DFT results

Formula & System & Functional & Remark & Shortest bond from adsorbate I to surface Ir [Å] \\
\hline
HI(ads) on clean Ir(111) & coverage 0.98 per nm², intact & RPBE & at best metastable, as a reacted form is lower in r2SCAN+rVV10 & 2.75 \\